Simulation summary

We ran rev-vdW-DF2//r²SCAN+rVV10 on a full inhibitor layer of 1,3-diisopropylimidazol-2-ylidene (bound by IiPr → C9H15N2* + ½ H2) on clean TiN(100) (1.78 nm² slab cell, inhibitor loading 1.7 molecules/nm²) (remark: r2SCAN+rVV10 missed its lab check on layers' densities and losses; its electronic state is in doubt) and found that its mean reaction energy per molecule is -1.27 eV.
We ran ωB97M-V//r²SCAN+rVV10 on a full inhibitor layer of CF3C2H4SH (bound by CF3C2H4SH + OH* → C3H4SF3* + H2O) on OH-terminated amorphous HfO2 (6.7 OH nm⁻²) (1.19 nm² slab cell, inhibitor loading 3.3 molecules/nm²) (remark: r2SCAN+rVV10 missed its lab check on layers' densities and losses; one patch of a glass that a learned potential made) and found that its mean reaction energy per molecule is -0.18 eV.
When a full inhibitor layer of hexanethiol (bound by HexSH → C6H13S* + ½ H2) on clean molybdenum (110) surface (1.54 nm² slab cell, inhibitor loading 5.9 molecules/nm²) is calculated with RPBE//r²SCAN+rVV10 (remark: r2SCAN+rVV10 missed its lab check on layers' densities and losses), the mean reaction energy per molecule is -1.02 eV.
When a full inhibitor layer of butanethiol (bound by BuSH + OH* → C4H9S* + H2O) on GaN(0001) with a mixed 3:1 OH:H2O termination, one group on every top Ga atom (1.05 nm² slab cell, inhibitor loading 2.9 molecules/nm²) is calculated with r²SCAN+rVV10 (remark: this method missed its lab check on layers' densities and losses; another form might fill its gaps; the slab has a lower form; this layer may not form), the mean reaction energy per molecule is -0.07 eV.
When a full inhibitor layer of benzenethiol (bound by PhSH → C6H5S* + ½ H2) on clean ruthenium (0001) surface (1.57 nm² slab cell, inhibitor loading 1.9 molecules/nm²) is calculated with r²SCAN+rVV10 (remark: this method missed its lab check on layers' densities and losses), the mean reaction energy per molecule is -4.37 eV.
We ran RPBE//r²SCAN+rVV10 on a full inhibitor layer of aniline (bound by aniline → C6H6N* + ½ H2) on bare cubic TaN(100), distorted (1.54 nm² cell, 3.9 molecules per nm²) (remark: r2SCAN+rVV10 missed its lab check on layers' densities and losses; its electronic state is in doubt) and found that its mean reaction energy per molecule is -0.18 eV.